Simulation summary

| Compound | System | Theory | Remark | ΔE relative to the wurtzite film [meV per formula unit] |
|---|---|---|---|---|
| layered hexagonal (held flat) AlN with Mg on 8.33% of the cation sites and Hf on 8.33% of the cation sites | clamped to the wurtzite phase's (0001) plane at +1% biaxial strain, one quasi-random Al40Mg4Hf4N48 cell | DFT (PBEsol) | not checked against measurements | 222.6 |
| layered hexagonal (held flat) GaN with Zn on 16.7% of the cation sites and Hf on 16.7% of the cation sites | clamped to the wurtzite phase's (0001) plane at -2% biaxial strain, one quasi-random Ga32Zn8Hf8N48 cell | DFT (PBEsol) | not checked against measurements | 447.7 |